{"compound": "In4AlP3As2", "space_group": "Cm, No. 8", "system": "(010)-oriented surface, film thickness 6.2 Å", "method": "LDA", "ionization potential (IP) [eV]": 5.35}